Computed values

amorphous In-Ga-Zn oxide (In:Ga:Zn = 1:3:2), Ga atom (bonded to 5 O; 2.93 Å from the defect) at an O vacancy holding one H (charge +1; as H on metal; the missing O was bonded to 3 Ga and 1 Zn; nearest metals Ga at 1.8 Å, Ga at 2.2 Å, Ga at 2.3 Å, Zn at 2.3 Å and Ga at 2.9 Å); r2SCAN (remark: such values missed their lab check; a learned potential made the glass); ⁷¹Ga quadrupolar coupling constant C_Q: -21.6 MHz; η$_{Q}$: 0.33
bare (100) face of TiN vs. amorphous SiO$_{2}$ with 4.1 OH per nm², initial uptake of tricarbonyl(trimethylenemethane)ruthenium after the inhibitor butanethiol (100 Pa; a full layer wherever it stays), P$_{prec}$ = 10 Pa; transition-state theory on r2SCAN+rVV10 (no better than guessing on published processes) (remark: this method missed its lab check on sticking probabilities; first steps on ideal surfaces, not a film's selectivity; one patch of a glass that a learned potential made; the limits are for a further step that takes 1 s or no time; the reference surface relaxed to a lower form; the slab has a lower form; this approach missed its lab check on selectivity; uptake on TiN(100) may be too low); lower bound of log10 of the TiN(100)-to-SiO$_{2}$ uptake-rate ratio at 250 °C: -45.3; lower bound of log10 of the TiN(100)-to-SiO$_{2}$ uptake-rate ratio at 350 °C: -38.1; upper limit of log10 of the uptake rate on TiN(100) over that on SiO$_{2}$ at 250 °C: -43.8; upper limit of log10 of the uptake rate on TiN(100) over that on SiO$_{2}$ at 350 °C: -34.8